Simulation summary

A neutral Cu interstitial defect (Cu_{i}) in GeSi5 (space group I-4m2) (Ge-rich case, periodic cell with 30 atoms) was studied in RPBE (remark: doubtful: it includes the strain energy of another functional's geometry), where its formation energy equals 1.68 eV. Within r²SCAN, a neutral Se monovacancy (V_{Se}) (site 3 of 3) in copper germanium selenide (space group Cc) (36-atom simulation cell, with respect to the elemental phases) is found to have a formation energy of 1.72 eV. A neutral Cd monovacancy (V_{Cd}) (site 2 of 2) in CdMgO3Zn (space group Cm) (36-atom simulation cell, with respect to the elemental phases) was studied in PBE+D3 (remark: doubtful: it includes the strain energy of another functional's geometry), where its formation energy equals 5.37 eV. Within PET-MAD-S 1.6+D3(BJ) (machine-learned potential), a neutral Sn monovacancy (V_{Sn}) in GeSe6Sn2 (space group C2/m) (27-atom simulation cell, with respect to the elemental phases) is found to have a formation energy of 2.23 eV. Within SCAN, a neutral C interstitial defect (C_{i}) in AlB2Re2 (space group Cmmm) (25-atom simulation cell, with respect to the elemental phases) (remark: doubtful: it includes the strain energy of another functional's geometry) is found to have a formation energy of 3.39 eV. Within PBEsol, a neutral Ag vacancy (next to 8 Ag and 4 Zn) in MgAg6Zn (space group P4/mmm) (32-atom cell, from the pure elements) is found to have a formation energy of 0.78 eV. Within PBEsol, a neutral As monovacancy (V_{As}) (site 2 of 2) in Al5As3P2 (space group Imm2) (30-atom simulation cell, with respect to the elemental phases) is found to have a formation energy of 3.93 eV. A neutral Ga monovacancy (V_{Ga}) (next to 4 As) in As3Ga5N2 (space group Cm) (30-atom simulation cell, with respect to the elemental phases) was studied in r²SCAN, where its formation energy equals 2.75 eV. A neutral Zr monovacancy (V_{Zr}) in CNNbZr (space group R3m) (28-atom simulation cell, with respect to the elemental phases) was studied in PET-OMat-S (machine-learned potential), where its formation energy equals 4.17 eV. A neutral Pd vacancy in LaPd2As2 (space group I4/mmm) (25-atom cell, from the pure elements) was studied in PBEsol (remark: doubtful: it includes the strain energy of another functional's geometry), where its formation energy equals 0.72 eV. Within TPSS, a neutral N vacancy (site 1 of 8) in Al2InGa9N12 (space group Cm) (24-atom cell, from the pure elements) (remark: doubtful: it includes the strain energy of another functional's geometry) is found to have a formation energy of 3.47 eV. Within PBEsol, a neutral O monovacancy (V_{O}) (next to 2 Hf) in Hf3O8Zr (space group I-42m) (24-atom simulation cell, with respect to the elemental phases) (remark: doubtful) is found to have a formation energy of 6.26 eV. Neutral interstitial N (N_{i}) in CN2Nb3 (space group P-6m2) (24-atom simulation cell, with respect to the elemental phases) was studied in RPBE (remark: doubtful: it includes the strain energy of another functional's geometry), where its formation energy equals 3.18 eV. Within PBEsol, a neutral Ga-on-Hf antisite (Ga_{Hf}) (13-fold site) in FeGa2Hf6 (space group P-62m) (27-atom simulation cell, with respect to the elemental phases) is found to have a formation energy of 0.46 eV. A neutral Ar interstitial defect (Ar_{i}) in Cd3SSeTe (space group P3m1) (24-atom simulation cell, with respect to the elemental phases) was studied in PET-OMAD-S (machine-learned potential), where its formation energy equals 2.27 eV. A neutral Se-on-W antisite in TaWSe4 (space group P-6m2) (24-atom cell, from the pure elements) was studied in rev-vdW-DF2, where its formation energy equals 4.10 eV. Within r²SCAN, a neutral Ti-on-Se antisite (Ti_{Se}) in titanium(II) selenide (space group Pnma) (Se-rich case, periodic cell with 32 atoms) (remark: doubtful: it includes the strain energy of another functional's geometry) is found to have a formation energy of 7.84 eV. Within PBEsol, a neutral Cl monovacancy (V_{Cl}) (5-fold site) in Suzuki-type Cl8Li6Mg (30-atom simulation cell, with respect to the elemental phases) is found to have a formation energy of 4.52 eV. Within SevenNet-l3i5 (machine-learned potential), a neutral lattice vacancy (V_{C}) (site 1 of 2) in graphite (carbon) (space group P63/mmc) (48-atom simulation cell, with respect to the elemental phases) (remark: doubtful: it includes the strain energy of another functional's geometry) is found to have a formation energy of 7.29 eV. Within SevenNet-0+D3(BJ) (machine-learned potential), a neutral W monovacancy (V_{W}) (next to 6 S) in MoS3TeW (space group P3m1) (36-atom simulation cell, with respect to the elemental phases) (remark: doubtful) is found to have a formation energy of 4.39 eV. Within SCAN, a neutral Ge vacancy in GeSi9 (space group I-4m2) (50-atom cell, Ge-rich) (remark: doubtful: it includes the strain energy of another functional's geometry) is found to have a formation energy of 3.98 eV. Within PBE+D3(BJ), a neutral Mg vacancy in Mg3ZnO4 (space group Pm-3m) (32-atom cell, from the pure elements) (remark: doubtful: it includes the strain energy of another functional's geometry) is found to have a formation energy of 7.74 eV. Within PET-OMat-S (machine-learned potential), a neutral Zn-on-Mg antisite (Zn_{Mg}) (site 3 of 3) in Mg3S5SeZn3 (space group P3m1) (36-atom simulation cell, with respect to the elemental phases) is found to have a formation energy of 1.23 eV. A neutral W interstitial in WMoSTe3 (space group P3m1) (24-atom cell, from the pure elements) was studied in LDA (remark: doubtful: it includes the strain energy of another functional's geometry), where its formation energy equals 3.75 eV.